First-principles data

Within HSE06+SOC, conduction electrons in Mg2OSe (#59) is found to have a thermoelectric power at 600 K and a carrier density of 1e+18 cm⁻³ of -424 μV K⁻¹, a thermoelectric power at 600 K and a carrier density of 1e+19 cm⁻³ of -239 μV K⁻¹ and a thermoelectric power at 600 K and a carrier density of 1e+20 cm⁻³ of -123 μV K⁻¹. Electrons in K2PtAs2 (Cmcm) was studied in r2SCAN+SOC (remark: The undoped crystal's own electrons and holes change the coefficient by 10 μV/K or more up to 10¹⁸ per cm³ at 300 K, up to 10²⁰ at 600 K and up to 10²⁰ at 900 K, and the second set's often at heavier doping and lower temperature too. Those values, of which some even have their sign reversed, hang on the gap, and on giving electrons and holes the same relaxation time. r2SCAN usually makes a gap too narrow. HSE06 gives these bands a gap of 0.86 eV), where its thermoelectric power at 600 K and a carrier density of 1e+18 cm⁻³ equals 35 μV K⁻¹, its thermoelectric power at 600 K and a carrier density of 1e+19 cm⁻³ equals -77 μV K⁻¹, its thermoelectric power at 600 K and a carrier density of 1e+20 cm⁻³ equals -298 μV K⁻¹ and its thermoelectric power at 600 K and a carrier density of 1e+21 cm⁻³ equals -127 μV K⁻¹. Within r2SCAN+SOC, hole-type charge carriers in Cd4OF6 (#137) (remark: The holes are so heavy that they may hop rather than move in bands, which the calculation assumes) is found to have a thermoelectric power at 600 K and a carrier density of 1e+18 cm⁻³ of 838 μV K⁻¹, a thermoelectric power at 600 K and a carrier density of 1e+19 cm⁻³ of 640 μV K⁻¹, a thermoelectric power at 600 K and a carrier density of 1e+20 cm⁻³ of 442 μV K⁻¹ and a thermoelectric power at 600 K and a carrier density of 1e+21 cm⁻³ of 243 μV K⁻¹. Conduction electrons in Ag3LaSe3 (#148) was studied in HSE06+SOC, where its thermoelectric power at 600 K and a carrier density of 1e+18 cm⁻³ equals -379 μV K⁻¹, its thermoelectric power at 600 K and a carrier density of 1e+19 cm⁻³ equals -192 μV K⁻¹ and its thermoelectric power at 600 K and a carrier density of 1e+20 cm⁻³ equals -62 μV K⁻¹. Within r2SCAN+SOC, conduction electrons in CuLuSrS3 (#63) is found to have a thermoelectric power at 600 K and a carrier density of 1e+18 cm⁻³ of -529 μV K⁻¹, a thermoelectric power at 600 K and a carrier density of 1e+19 cm⁻³ of -332 μV K⁻¹, a thermoelectric power at 600 K and a carrier density of 1e+20 cm⁻³ of -151 μV K⁻¹ and a thermoelectric power at 600 K and a carrier density of 1e+21 cm⁻³ of -43 μV K⁻¹. Hole-type charge carriers in InY3O6 (#148) was studied in r2SCAN+SOC, where its thermoelectric power at 600 K and a carrier density of 1e+18 cm⁻³ equals 797 μV K⁻¹, its thermoelectric power at 600 K and a carrier density of 1e+19 cm⁻³ equals 599 μV K⁻¹, its thermoelectric power at 600 K and a carrier density of 1e+20 cm⁻³ equals 400 μV K⁻¹ and its thermoelectric power at 600 K and a carrier density of 1e+21 cm⁻³ equals 201 μV K⁻¹. Conduction electrons in MgBi2Te4 (#166) was studied in r2SCAN+SOC (remark: The undoped crystal's own electrons and holes change the coefficient by 10 μV/K or more up to 10¹⁹ per cm³ at 600 K and up to 10¹⁹ at 900 K, and the second set's often at heavier doping and lower temperature too. Those values hang on the gap, and on giving electrons and holes the same relaxation time. r2SCAN usually makes a gap too narrow. HSE06 gives these bands a gap of 0.32 eV), where its thermoelectric power at 600 K and a carrier density of 1e+18 cm⁻³ equals -150 μV K⁻¹, its thermoelectric power at 600 K and a carrier density of 1e+19 cm⁻³ equals -231 μV K⁻¹ and its thermoelectric power at 600 K and a carrier density of 1e+20 cm⁻³ equals -112 μV K⁻¹. Within r2SCAN+SOC, conduction electrons in ScKO2 (#166) is found to have a thermoelectric power at 600 K and a carrier density of 1e+18 cm⁻³ of -664 μV K⁻¹, a thermoelectric power at 600 K and a carrier density of 1e+19 cm⁻³ of -466 μV K⁻¹, a thermoelectric power at 600 K and a carrier density of 1e+20 cm⁻³ of -271 μV K⁻¹ and a thermoelectric power at 600 K and a carrier density of 1e+21 cm⁻³ of -105 μV K⁻¹. Holes in Sr6HfO8 (Fm-3m) was studied in r2SCAN+SOC, where its thermoelectric power at 600 K and a carrier density of 1e+18 cm⁻³ equals 848 μV K⁻¹, its thermoelectric power at 600 K and a carrier density of 1e+19 cm⁻³ equals 649 μV K⁻¹, its thermoelectric power at 600 K and a carrier density of 1e+20 cm⁻³ equals 451 μV K⁻¹ and its thermoelectric power at 600 K and a carrier density of 1e+21 cm⁻³ equals 252 μV K⁻¹. Within r2SCAN+SOC, conduction electrons in SnTeSe4 (#10) (remark: The undoped crystal's own electrons and holes change the coefficient by 10 μV/K or more up to 10¹⁹ per cm³ at 300 K, up to 10²⁰ at 600 K and up to 10²⁰ at 900 K, and the second set's often at heavier doping and lower temperature too. Those values, of which some even have their sign reversed, hang on the overlap, and on giving electrons and holes the same relaxation time. r2SCAN can close a real gap. HSE06 gives these bands a gap of 0.22 eV) is found to have a thermoelectric power at 600 K and a carrier density of 1e+18 cm⁻³ of 51 μV K⁻¹, a thermoelectric power at 600 K and a carrier density of 1e+19 cm⁻³ of 37 μV K⁻¹ and a thermoelectric power at 600 K and a carrier density of 1e+20 cm⁻³ of -63 μV K⁻¹. Conduction electrons in beta-ThSiO4 was studied in r2SCAN+SOC (remark: The electrons are so heavy that they may hop rather than move in bands, which the calculation assumes), where its thermoelectric power at 600 K and a carrier density of 1e+18 cm⁻³ equals -831 μV K⁻¹, its thermoelectric power at 600 K and a carrier density of 1e+19 cm⁻³ equals -632 μV K⁻¹, its thermoelectric power at 600 K and a carrier density of 1e+20 cm⁻³ equals -434 μV K⁻¹ and its thermoelectric power at 600 K and a carrier density of 1e+21 cm⁻³ equals -234 μV K⁻¹. Within HSE06+SOC, hole-type charge carriers in Ca3SrTe4 (#65) is found to have a thermoelectric power at 600 K and a carrier density of 1e+18 cm⁻³ of 538 μV K⁻¹, a thermoelectric power at 600 K and a carrier density of 1e+19 cm⁻³ of 342 μV K⁻¹, a thermoelectric power at 600 K and a carrier density of 1e+20 cm⁻³ of 160 μV K⁻¹ and a thermoelectric power at 600 K and a carrier density of 1e+21 cm⁻³ of 48 μV K⁻¹. Within r2SCAN+SOC, conduction electrons in MoMg3N4 (#31) is found to have a thermoelectric power at 600 K and a carrier density of 1e+18 cm⁻³ of -805 μV K⁻¹, a thermoelectric power at 600 K and a carrier density of 1e+19 cm⁻³ of -607 μV K⁻¹, a thermoelectric power at 600 K and a carrier density of 1e+20 cm⁻³ of -408 μV K⁻¹ and a thermoelectric power at 600 K and a carrier density of 1e+21 cm⁻³ of -210 μV K⁻¹. Electrons in Tm2NiAs2 (P63/mmc) was studied in r2SCAN+SOC (remark: The undoped crystal's own electrons and holes change the coefficient by 10 μV/K or more up to 10²¹ per cm³ at 300 K, up to 10²¹ at 600 K and up to 10²¹ at 900 K, and the second set's often at heavier doping and lower temperature too. Those values hang on the overlap, and on giving electrons and holes the same relaxation time. r2SCAN can close a real gap. In the DFT code and without spin-orbit coupling, HSE06 gives these bands no gap), where its thermoelectric power at 600 K and a carrier density of 1e+18 cm⁻³ equals -19 μV K⁻¹, its thermoelectric power at 600 K and a carrier density of 1e+19 cm⁻³ equals -19 μV K⁻¹, its thermoelectric power at 600 K and a carrier density of 1e+20 cm⁻³ equals -21 μV K⁻¹ and its thermoelectric power at 600 K and a carrier density of 1e+21 cm⁻³ equals -29 μV K⁻¹. Hole-type charge carriers in Zn2Ba2O2TeSe (#156) was studied in HSE06+SOC, where its thermoelectric power at 600 K and a carrier density of 1e+18 cm⁻³ equals 483 μV K⁻¹, its thermoelectric power at 600 K and a carrier density of 1e+19 cm⁻³ equals 285 μV K⁻¹ and its thermoelectric power at 600 K and a carrier density of 1e+20 cm⁻³ equals 98 μV K⁻¹. Holes in Pd(AsF6)2 (P-1) was studied in r2SCAN+SOC (remark: The undoped crystal's own electrons and holes change the coefficient by 10 μV/K or more up to 10¹⁹ per cm³ at 600 K and up to 10²⁰ at 900 K, and the second set's often at heavier doping and lower temperature too. Those values, of which some even have their sign reversed, hang on the gap, and on giving electrons and holes the same relaxation time. r2SCAN usually makes a gap too narrow. HSE06 gives these bands a gap of 2.97 eV; The holes are so heavy that they may hop rather than move in bands, which the calculation assumes), where its thermoelectric power at 600 K and a carrier density of 1e+18 cm⁻³ equals 130 μV K⁻¹, its thermoelectric power at 600 K and a carrier density of 1e+19 cm⁻³ equals 590 μV K⁻¹, its thermoelectric power at 600 K and a carrier density of 1e+20 cm⁻³ equals 403 μV K⁻¹ and its thermoelectric power at 600 K and a carrier density of 1e+21 cm⁻³ equals 198 μV K⁻¹.